First-principles data

crystal  system  theory  remark  surface stress along the cell's 6.76 Å edge (positive if tensile) [N/m]  surface stress perpendicular to the cell's 6.76 Å edge (positive if tensile) [N/m]  magnitude of the shear surface stress along the cell's 6.76 Å edge [N/m]
free-standing (-111) slab of monoclinic (P21/c) ZrO2 with 5 cation layers  1 H2O adsorbed on each surface per 44 Å² cell  r2SCAN+rVV10  not checked against measurements  3.06  2.53  0.50